According to LDA on r²SCAN+rVV10 geometries, a substrate-free ZrO₂ film with a thickness of 6 cation layers, cut parallel to the (100) plane of the polar Pca21 crystal (polar axis along c, 1×2 supercell, clean surfaces, 2 Ga substituting for Zr in the outermost cation layer, 1 O vacancy, both per 51 Å² supercell) (remark: not checked against measurements; the doped film is only metastable) has an E_sol per Ga (β-Ga₂O₃ → monoclinic ZrO₂) of -0.207 eV per Ga and a vacuum-level offset of the doped film minus that of the undoped film (dopant-side face relative to the opposite face) of 0.36 eV.